Simulation summary

Formula, Case, Method, Remark, ΔE‡ (from the adsorbed state) [eV], TS energy vs. separated reactants [eV], Reverse barrier from the adsorbed products [eV], "Ea,overall incl. desorption (largest energy increase from any state to a later one) [eV]"
α-cristobalite SiO2(101) surface with a single-silanol density of 4.9 nm⁻², "reaction O-H* + Ni(EtCp)2 → O-Ni(EtCp)* + EtCpH (first ligand exchange), surface cell area 1.63 nm²", HSE06-D3(BJ)//r2SCAN+rVV10, r2SCAN+rVV10 missed its lab check on barriers; a higher saddle may lie on the way, 0.95, 0.05, 0.49, 1.04